Simulation summary

compound  symmetry  theory  volume [Å³ per atom]
OsInGaAl  Pmn21  r2SCAN+rVV10  19
Hf16Ni31InAl16  I-4m2  r2SCAN  14